{"formula": "ordered SnS1.25Se0.75", "sg": "Pm, no. 6", "case": "in the Mo4S5Se3 lattice", "xc": "PBE+D3(BJ)", "density of states within about 0.4 eV of the Fermi level [states/eV per atom]": 0.361}
{"formula": "InAl2As3", "sg": "Imm2", "xc": "GGA-PBE", "volume [Å³ per atom]": 25.3}
{"formula": "TiTaSi4", "sg": "F222, no. 22", "case": "(010)-plane biaxial strain: +2%", "xc": "GGA-PBEsol", "density of states within about 0.2 eV of the Fermi level [states/eV per atom]": 0.278, "energy relative to the unstrained cell [meV/atom]": 16.27, "mean in-plane stress, positive in tension [GPa]": 9.047}
{"formula": "MgInAlO4", "sg": "R3m, no. 160", "xc": "r²SCAN+D3(BJ)", "calculated band gap [eV]": 3.37}